Calculations on GaAl3Cu2O8 [R-3m] with PBEsol yield a B_0 of 193 GPa.
Calculations on delafossite CoPdO2 (uniaxial [1-100] strain of +1.5%) with MACE-MPA-0 (machine-learned potential) yield a min. optical phonon freq. at Γ (imag. as negative) of 92.48 cm^-1.